We ran rev-vdW-DF2//r2SCAN+rVV10 on CHF3 adsorbed on H-terminated Si(100)-(2×1) with one H per dimer atom (non-dissociative adsorption, θ = 0.85 nm⁻²) (remark: not checked against measurements) and found that its electronic adsorption energy ΔE_ads, exothermic negative is -0.16 eV.